## Al<sub>3</sub>B<sub>8</sub>Mo (Fmmm)
r²SCAN results
net moment: 0.0 μB per atom

## InNaPd<sub>2</sub> (Fm-3m)
r²SCAN results
net moment: 0.0 μB per atom

## Mg<sub>2</sub>N<sub>4</sub>NaTc (Pmn2<sub>1</sub>)
r²SCAN results
net moment: 0.0 μB per atom

## Br<sub>2</sub>H<sub>2</sub>Hf (P-4m2)
optB86b-vdW results
net moment: 0.0 μB per atom

## HfLu<sub>2</sub>O<sub>6</sub>Rb<sub>2</sub> (C2/m)
r2SCAN+rVV10 results
net moment: 0.0 μB per atom

## lithium gallium hydride (P2/c)
r2SCAN+rVV10 results
net moment: 0.0 μB per atom

## LiYRh4 (P63mc)
r²SCAN results
net moment: 0.0 μB per atom

## BaGe2H (P4/nmm)
r2SCAN+rVV10 results
net moment: 0.0 μB per atom

## CaGeSi (I4<sub>1</sub>md)
GGA-PBEsol results
net moment: 0.0 μB per atom

## Hg(NH2)Cl (Pmma)
r2SCAN+rVV10 results
net moment: 0.0 μB per atom

## rock-salt MgS (Fm-3m)
r²SCAN results
net moment: 0.0 μB per atom

## beta-Bi<sub>2</sub>Pd
r²SCAN results
net moment: 0.0 μB per atom

## HfSi17N24 (Pm)
r²SCAN results
net moment: 0.0 μB per atom

## BiLi (P-6m2)
r²SCAN results
net moment: 0.0 μB per atom

## Ba<sub>2</sub>H<sub>4</sub>Pt (I4/mmm)
r²SCAN results
net moment: 0.0 μB per atom

## AuRhTh (P4/nmm)
r²SCAN results
net moment: 0.0 μB per atom

## GaNa<sub>2</sub>Pd (P6<sub>3</sub>/mmc)
r²SCAN results
net moment: 0.0 μB per atom

## PtTlBi (F-43m)
GGA-PBEsol results
net moment: 0.0 μB per atom

## I<sub>2</sub>OSr (R3m)
r²SCAN results
net moment: 0.0 μB per atom

## CaTl2Pb (I4/mmm)
GGA-PBEsol results
net moment: 0.0 μB per atom

## AuCsI<sub>4</sub>O<sub>12</sub> (C2)
r²SCAN results
net moment: 0.0 μB per atom

## Na<sub>2</sub>O<sub>4</sub>PRb (I-42m)
r2SCAN+rVV10 results
net moment: 0.0 μB per atom

## BeNaO<sub>4</sub>Ta (Pnma)
GGA-PBEsol results
net moment: 0.0 μB per atom

## BaHf<sub>3</sub>S<sub>6</sub> (C2/m)
GGA-PBEsol results
net moment: 0.0 μB per atom

## BrNNa<sub>2</sub>O<sub>3</sub> (Pnma)
r2SCAN+rVV10 results
net moment: 0.0 μB per atom

## KSnVO4 (P213)
r2SCAN+rVV10 results
net moment: 0.0 μB per atom

## AsH<sub>3</sub>La<sub>2</sub> (P-3m1)
r²SCAN results
net moment: 0.0 μB per atom

## HfO<sub>3</sub>Sn (R-3)
HSE results
net moment: 0.0 μB per atom

## NbN (Pm-3m)
r²SCAN results
net moment: 0.0 μB per atom

## TaNb3B4O16 (P-4m2)
r²SCAN results
net moment: 0.0 μB per atom

## O<sub>13</sub>Rb<sub>2</sub>W<sub>4</sub> (P1)
r²SCAN results
net moment: 0.0 μB per atom

## F<sub>3</sub>SbSr<sub>2</sub>Te<sub>2</sub> (P4/nmm)
rev-vdW-DF2 results
net moment: 0.0 μB per atom